{"compound": "NiPdF10", "space_group": "P-1", "method": "r²SCAN+D3(BJ)", "remark": "doubtful: it includes the strain energy of another functional's geometry", "PdF5–NiF5 mixing energy (C2/c endmembers as reference) [meV atom⁻¹]": -9.691}